Computed values

α-cristobalite SiO2(101) surface with 2.4 OSi(CH3)3 and 2.4 OH groups per nm², surface Si atom (bonded to O and 2 C, and to C of the adsorbate; 1.4 Å below the adsorbate-free surface's top heavy atom) beside reacted CH2 (turned into C2H5 (with CH3 from the slab, on Si)), θ = 0.61 nm⁻² by PBEsol ΔSCF on r²SCAN+rVV10 geometries (remark: its lab check passed, but had no case like this; one of several forms of this termination; other products may be lower) -> binding energy E_b of the silicon 2p3/2 level with respect to the vacuum level of the surface without adsorbates (calibrated to one measured line) 105.51 eV, binding energy offset of the silicon 2p3/2 photoemission peak from the substrate's own peak -2.07 eV
Si-terminated (021) surface of C49-TiSi2 containing one S-on-Ti point defect at a depth of 1.3 Å, a shortest, c intermediate, b longest axis, S relaxes off-site by rev-vdW-DF2 (remark: this method missed its lab check on pure metals; the real surface would probably be partly covered by its own adatoms; metastable, as the impurity lies lower away from the site; reference state: metastable, as a structure with a displaced host atom lies lower) -> energy of the impurity at this site relative to the same kind of site 4.5 Å deep (negative means more stable here) -1.72 eV
bare Ta(110), Cl atom (in BCl2; bonded to B, and to 3 Ta of the surface) of the adsorbed product of the step BCl3 → BCl2* + Cl*, coverage 0.81 per nm² by PBEsol ΔSCF on r²SCAN+rVV10 geometries (remark: not checked against measurements; the product may have lower forms) -> BE(Cl 2p3/2) + Φ(adsorbate-free surface) − BE(Cl 2p3/2, Cl bonded to B in BCl3 gas) -1.77 eV
clean (110) surface of copper, C atom (in C2H5Zn; bonded to 3 H and C) of the adsorbed product of the step ZnEt2 → ZnEt* + Et*, θ = 0.93 nm⁻² by PBEsol ΔSCF on r²SCAN+rVV10 geometries (remark: its lab check passed, but had no case like this; the product may have lower forms) -> C 1s core-level binding energy relative to E_F (calibrated against one experimental peak) 284.25 eV
Si2N2O glass, reaction Si-O + H2S → Si-SH + H-O of one molecule with one Si-O bond, single site chosen for a low-energy transition state: bond length 1.63 Å, Si under attack with 3 O and 1 N neighbors, departing O with 2 Si neighbors and a bond angle of 122° by transition-state theory on r²SCAN+rVV10 (remark: not checked against measurements; a learned potential made the glass; may be several orders of magnitude too high; the attacked bond doesn't fully break; no tunnelling or back reaction) -> log₁₀ of the elementary-step rate constant in s⁻¹ once the molecule has reached the bond, at 25 °C -5.3, common logarithm of the rate per bond in s⁻¹ at sorption equilibrium with 1 bar of gas at 25 °C -15.3
tungsten carbide WC [P-6m2, No. 187], Ca_W defect, chemical-potential range limited by precipitation of the pure elements or by vacancies forming spontaneously, without other compounds as competing phases by PBEsol on r²SCAN geometries (remark: not checked against measurements; may not be converged with the cell's size) -> solution energy of Ca under W-rich conditions, relative to bulk Ca 5.81 eV, solution energy of Ca under C-rich conditions, relative to bulk Ca 5.32 eV
ordered Hf0.5Zr0.5O2 [Pc, No. 7], (C_O + Y_Hf) complex, polar orthorhombic phase, Hf and Zr in alternate (001) planes, charge +1, on the O site with 2 Zr at 2.04 to 2.16 Å and 1 Hf at 2.13 Å, atom: Y with 7 O at 2.15 to 3.00 Å, part of the defect by PBEsol ΔSCF on r²SCAN geometries (remark: such values missed their lab check, which had only other elements) -> Y 3d core-level binding energy shift relative to substitutional Y on the Hf site in charge state -1 0.54 eV
clean (111) surface of aluminum, band of the bend of CH bonded to two C (mixed with the C-C stretch of CH bonded to two C; the 4th highest in wavenumber of 6 such; one mode per cell) at the reacting site after the step RuCp2 → Ru(C5H5)* + C5H5*, lateral cell size 1.1 nm² by DFT-PBEsol (remark: such values missed their lab check in r2SCAN+rVV10; the product may have lower forms) -> ω_harm 977 1/cm
amorphous In-Ga-Zn-O (In:Ga:Zn = 1:2:1), O atom (neighbours Ga at 1.85 Å (which has 4 O), In at 2.10 Å (6 O), In at 2.11 Å (6 O)), defect-free, melt-quenched sample 6, broadened by 1 eV, energy scale aligned to the experimental peak of ZnO by r²SCAN with half a core hole (remark: such values missed their lab check; a learned potential made the glass) -> O K-edge absorption onset at a cross section of 0.25 Mb 531.75 eV, centroid energy of the O K-edge absorption spectrum between 528 and 548 eV 538.64 eV, O K-edge NEXAFS peak position (1st of 3) 533.6 eV, position of the 2nd of 3 oxygen K-edge absorption peaks 534.7 eV, oxygen K-edge NEXAFS peak position (3rd peak out of 3) 538.0 eV
amorphous In-Ga oxide (In:Ga = 1:2), In atom (bonded to 6 O; 2.77 Å from the defect) at an O vacancy holding two H (charge 0; as two H on metals; the missing O was bonded to 1 In and 2 Ga; nearest metals Ga at 2.0 Å, Ga at 2.2 Å, In at 2.3 Å, Ga at 2.8 Å and Ga at 3.5 Å) by DFT-r2SCAN (remark: not checked against measurements; a learned potential made the glass; with the core hole its sign may differ) -> In 1s binding energy shift without final-state effects, relative to the In average in the defect-free film 0.01 eV, In 1s binding energy shift in the initial-state approximation, relative to the same atom without the defect 0.03 eV
the reaction AlBr2I* → AlBrI* + Br* on Al-terminated D023-ZrAl3(110) by rev-vdW-DF2 (remark: this method missed its lab check) -> forward barrier E_a,fwd, referenced to the adsorbed reactant 0.02 eV, apparent activation barrier, referenced to the gas-phase reactant -2.46 eV
amorphous In-Ga-Zn oxide (In:Ga:Zn = 1:3:6), O atom (bonded to 1 Ga and 2 Zn; 3.50 Å from the defect) at an O vacancy (charge +2; the missing O was bonded to 1 Ga and 3 Zn; nearest metals Zn at 2.0 Å, Zn at 2.5 Å, Zn at 2.8 Å, Zn at 2.8 Å and Ga at 3.0 Å) by DFT-r2SCAN (remark: such values missed their lab check; a learned potential made the glass; includes a lasting rearrangement of the glass) -> ¹⁷O quadrupole coupling constant (C_Q) 5.83 MHz, electric field gradient asymmetry parameter 0.40
monoclinic Ga2O3, (S_O + S_O) complex, charge state +1, total spin 1/2, O sites with CN = 3 (avg. O–Ga 1.91 Å) and CN = 3 (avg. 1.91 Å), point group ≈ Ci by r²SCAN on HSE06 geometries (remark: this charge is never the stable one) -> total spin population on the Ga atoms 0.10 electrons, total spin population on the O atoms 0.18 electrons, total spin population on the S atoms 0.73 electrons
amorphous In-Ga-Zn oxide (In:Ga:Zn = 2:1:3), O atom (bonded to 1 In and 2 Ga at 1.81 to 2.16 Å), defect-free, quenched sample 4 by r²SCAN with semicore states (remark: such values missed their lab check; a learned potential made the glass) -> ¹⁷O quadrupole coupling constant (C_Q) 4.53 MHz
antipolar Pbca HfO2 co-doped with 6.25% Gd on the cation sublattice and 3.12% F on the anion sublattice, unstressed, disorder represented by a single Hf30Gd2O62F2 quasirandom cell by DFT-r2SCAN (remark: not checked against measurements) -> relative energy with respect to the ferroelectric Pca2_1 phase -11.9 meV per formula unit
clean (110) surface of molybdenum, band of the symmetric stretch of H bonded to Mo and Si (mixed with the antisymmetric stretch of H bonded to Mo and Si; 4 modes per cell) at the reacting site after the step Si2H6 → SiH3* + SiH3*, lateral cell size 1.1 nm² by r²SCAN+rVV10 (remark: such values missed their lab check in r2SCAN+rVV10; the product may have lower forms) -> harmonic frequency ω of the band's lowest-frequency mode 1509 1/cm, maximum harmonic wavenumber among the band's modes 1515 1/cm
reaction Ir(C2H4)2(Cp)* → Ir(cyclo[CCHCHCHCH])(C2H4)2* + H* on Ir(100) by optB88-vdW//rev-vdW-DF2 (remark: this method puts whole depositions too far uphill; an adsorbate's ring lies on the surface, and has nearly left its metal) -> ΔE_r (each adsorbed species calculated separately) -3.32 eV
reaction Si3H8* → SiH3SiH2SiH2* + H* on Si-terminated PtSi(011) (axes b < a < c) precovered with 3.8 CH2CHCH2 per nm², simulation cell of 1.58 nm² in the surface plane by rev-vdW-DF2 (remark: not checked against measurements) -> ΔE_r (each adsorbed species calculated separately) -0.50 eV
amorphous In-Zn-O with In:Zn = 2:1, O atom (neighbours Zn at 1.88 Å (which has 4 O), In at 2.09 Å (5 O), In at 2.13 Å (6 O); 3.49 Å from the defect) at an O vacancy (charge +2; the missing O was bonded to 3 In; nearest metals In at 2.1 Å, In at 2.5 Å, In at 2.8 Å, Zn at 3.0 Å and Zn at 3.3 Å), convolved with a 1 eV broadening function, energies calibrated on the observed peak of ZnO by r²SCAN with a full core hole (remark: such values missed their lab check; a learned potential made the glass; includes a lasting rearrangement of the glass) -> O K-edge absorption onset at a cross section of 0.25 Mb 531.26 eV, centroid energy of the O K-edge absorption spectrum between 528 and 548 eV 538.35 eV, O K-edge NEXAFS peak position (1st of 4) 533.3 eV, position of the 2nd of 4 oxygen K-edge absorption peaks 536.6 eV, oxygen K-edge NEXAFS peak position (3rd peak out of 4) 540.7 eV, position of the 4th of 4 absorption peaks at the O K edge 545.5 eV
reaction of GeH2I2 with HI to form GeHI3 and H2 in the gas phase by ωB97X-D3(BJ) -> activation entropy ΔS‡ at 298 K and 1 bar for the singlet pathway from isolated reactants -133.0 J/(mol K), ZPE correction to the singlet barrier height measured from the isolated reactants 0.7 kJ/mol
saddle point for the gas-phase WBr5 + SiCl4 → WBr4Cl + SiBrCl3 ligand-exchange reaction, on the doublet potential energy surface by ωB97X-D3(BJ) -> bond-forming Si···Br distance 2.48 angstrom, Mayer bond order (MBO) of the Si–Br bond being formed 0.71
monoclinic HfO2 [P21/c], Mg on Hf's site next to S on O's site, charge -1, spin 1/2, on the O site with 3 Hf at a mean 2.08 Å, about C1 symmetry, nucleus: O with 3 Hf at 2.08 to 2.14 Å, 3.0 Å from the atom with the most spin by DFT-HSE06 (remark: this charge is never the stable one) -> ¹⁷O principal hyperfine coupling constant (smallest in magnitude) -3.51 MHz, intermediate-magnitude principal value of the ¹⁷O hyperfine tensor -3.53 MHz, ¹⁷O principal hyperfine coupling constant (largest in magnitude) -16.0 MHz, core-polarization contribution to the ¹⁷O isotropic hyperfine coupling constant 3.20 MHz
the gas-phase dissociative electron attachment e⁻ + BMe2(Me-amd) → BMe2 + Me-amd⁻, Me-amd: N,N'-dimethylacetamidinato by PBE0-D3(BJ)//ωB97X-D3(BJ) (remark: not checked against measurements) -> thermodynamic threshold (T = 0 K) 3.45 eV
initially bare amorphous InGaZnO4, then with 3.4 HF per nm² added, recoil ejection of InF from the surface, whole InF group kicked along the outward surface normal, 4 In–O bonds to the surface, group's In atom 1.92 Å below the topmost atom, 1.16 nm² cell, 0 K by DFT-r2SCAN (remark: a learned potential made the glass) -> mean In–O anchoring bond length, pre-kick 2.15 angstrom, initial In-F bond length within the group 2.05 angstrom, pre-recoil total Bader charge of the fragment 1.23 e, Bader charge on the kicked In atom before the kick 1.99 e, pre-recoil average Bader net charge of the oxygen atoms bonded to it -1.27 e
amorphous LaAlO3, reaction La-O + HBr → La-Br + H-O of one molecule with one La-O bond, mean over 3 typical bonds by r²SCAN+rVV10 (remark: this method missed its lab check on reaction energies; a learned potential made the glass; the search is unsure in glasses with a metal; at some sites the attacked bond doesn't fully break; at some sites it includes a lasting rearrangement of the glass) -> energy of reaction from the separated gas molecule and glass, negative when energetically favored 0.49 eV
Cp2Mg/Pd(111), bare surface, coverage 0.95 per nm², reacted: split into MgC5H5 (on Pd) and C5H5 (on Pd), 5 Mg-C bonds opened by vdW-DF2 (remark: the same calculation in r2SCAN+rVV10 missed its lab check) -> energy change on reactive adsorption of the gas-phase molecule (negative if exothermic) -2.07 eV
aluminum nitride AlN, P_N defect, total magnetization (μB): 1 for q = +1, 0 for q = 0 by DFT-r2SCAN (remark: such values missed their lab check) -> effective harmonic phonon energy of the q = +1 potential energy curve in the +1/0 configuration coordinate diagram 42 meV, reorganization energy in charge state 0, from the optimized geometry of charge state +1 0.74 eV, mean number of phonons emitted (Huang–Rhys factor) on relaxing in charge state 0 from the charge +1 geometry 12, effective harmonic phonon energy of the q = 0 potential energy curve in the +1/0 configuration coordinate diagram 54 meV, emission linewidth at 0 K for electron capture by the +1 charge state 0.54 eV
wurtzite BeO [P63mc], interstitial H, net spin 0 μB at charge +1 and 1 μB at charge 0, in a metastable form at charge 0 by DD-r²SCAN (remark: one charge is never the lowest (negative U)) -> mass-weighted atomic displacement between the relaxed +1 and 0 charge states 2.01 amu^½ Å, largest atomic displacement between the +1 and 0 charge states 0.40 angstrom
one Au atom on suspended graphene with a tetravacancy of one C and its three nearest neighbours, mono-H-terminated at all 6 rim atoms, at its most stable site by r²SCAN+rVV10 -> absolute out-of-plane displacement from the sheet mid-plane 2.32 angstrom, net Bader charge of Au -0.07 e, Hirshfeld atomic spin moment, Au 0.10 Bohr magnetons, total magnetic moment 1 Bohr magnetons, minimum Au–C distance 2.09 angstrom
amorphous In-Ga-Zn-O (In:Ga:Zn = 1:1:4), O atom (bonded to 1 In, 1 Ga and 2 Zn at 2.00 to 2.15 Å), quenched sample no. 6, free of defects by r²SCAN with semicore states (remark: such values missed their lab check; a learned potential made the glass) -> ¹⁷O quadrupole coupling constant (C_Q) 2.25 MHz
reaction Al(Me-amd)I2* → AlI2* + Me-amd* on Al/Cu-terminated η2-CuAl(001) (axes b < c < a), Me-amd: N,N'-dimethylacetamidinate by r²SCAN+rVV10//rev-vdW-DF2 (remark: the same calculation in rev-vdW-DF2 missed its lab check) -> forward barrier E_a,fwd, referenced to the adsorbed reactant 0.54 eV, apparent activation barrier, referenced to the gas-phase reactant -2.21 eV
Ge (Fd-3m) with Mg on 1.56% of the Ge sites (6.8×10²⁰ cm⁻³), periodic array of neutral dopants, at the undoped r2SCAN lattice, no spin-orbit coupling, conduction band edge taken at L by DFT-r2SCAN (remark: not checked against measurements; the band is ill-defined at some k-points; the Fermi level is uncertain) -> Fermi level position below the valence band maximum 0.403 eV, E_CBM − E_F 0.724 eV